At the r²SCAN level, Ti at the Σ5 (210)[001] symmetric tilt grain boundary in fcc Al (substituting for Al, 1.12 solute atoms per nm²) shows a shortest Ti–Al interatomic distance of 2.74 Å and an additional expansion perpendicular to the boundary plane vs. the clean boundary of -0.06 Å.